uncovered (0001) face of ruthenium, Cl atom (bonded to 3 Ru of the surface) of the adsorbed product of the step MoOCl4 → MoOCl3* + Cl*, coverage 0.99 per nm² by r2SCAN+rVV10 (remark: the product may have lower forms) => shortest bond length Cl-Ru (to the surface) 2.46 Å, longest bond length Cl-Ru (to the surface) 2.49 Å, height above the adsorbate-free surface's top heavy atom 1.9 Å